DFT results

LDA predicts that AlO3Sn (10-11) in P-31m, #162 (10.8 Å thin film) has a calculated smallest direct gap of 1.085 eV. HSE12s predicts that Br2Li4NNa (11-20) in R-3m, #166 (9.5 Å thin film) has a calculated smallest direct gap of 2.106 eV. HSE06 gives the (101) surface of Ca3Ga2O6 in I4/mmm (7.4 Å film) a calculated smallest direct gap of 3.724 eV. TASK predicts that AgCaLaTe3 (010) in P21/m, #11 (8.7 Å thin film) has a calculated smallest direct gap of 2.004 eV. PBEsol predicts that the (100) surface of Cs3VO2S2 in Imm2 (13.0 Å film) has a calculated smallest direct gap of 2.261 eV. LDA predicts that HKSn (100) in Ama2, #40 (7.0 Å thin film) has a calculated smallest direct gap of 1.281 eV. PBEsol predicts that Cl4Cu2KTl (010) in I222, #23 (14.7 Å thin film) has a calculated smallest direct gap of 2.597 eV. HSE06 predicts that AuCuGa2O4 (11-20) in P-6m2, #187 (7.5 Å thin film) has a calculated smallest direct gap of 1.351 eV. r2SCAN gives ZnO in I4cm a calculated smallest direct gap of 1.370 eV. Measurements on ZnO (wurtzite, P63mc) find a band gap of 3.37 eV (bulk). r2SCAN+rVV10 predicts that a free-standing 2D crystal of H6Na2O6Pt in P-3, #147 (1 monolayer) has a calculated smallest direct gap of 3.603 eV. HISS gives Ga3N2P (110) in Cmc21, #36 (10.2 Å thin film) a calculated smallest direct gap of 3.359 eV. HSE06 gives ordered CdS0.6Se0.4 in Imm2, #44 a calculated smallest direct gap of 1.673 eV.